DFT results

Q: What does HSE06 with spin-orbit coupling give for CsPbO2 [C2]?
A: The difference between the direct and fundamental band gaps (HSE06+SOC) is 0.13 eV and the HSE06 band gap reduction due to spin-orbit coupling is 0.03 eV.